compound & space group & method & result \\
\hline
FeAlBr6 & Cm & r2SCAN+U+rVV10 & electron effective mass along b 4.6 m_e \\
Mo$_9$Ni$_7$P$_6$ & #2 & r2SCAN & Mo 4d PDOS per atom integrated over occupied states 5.4; DOS-weighted average of E − E$_F$ over occupied Mo 4d states -3.25 eV; Ni 3d PDOS per atom integrated over occupied states 8.8; DOS-weighted average of E − E$_F$ over occupied Ni 3d states -2.47 eV; P 3p PDOS per atom integrated over occupied states 3.5; DOS-weighted average of E − E$_F$ over occupied P 3p states -6.01 eV \\